First-principles data

Li3Co9O16 (P1) was studied in r2SCAN+U, where its effective valence band density of states (300 K) equals 3.1e+20 cm^-3, its spacing between the uppermost valence band and the next one of like spin equals 0.03 eV and its energy separation between the spin-up and spin-down valence-band maxima equals 0.07 eV.
Cs3Sr2NpO6 (C2/m) was studied in r²SCAN, where its effective valence band density of states (300 K) equals 6.7e+20 cm^-3, its spacing between the uppermost valence band and the next one of like spin equals 0.47 eV and its energy separation between the spin-up and spin-down valence-band maxima equals 2.00 eV.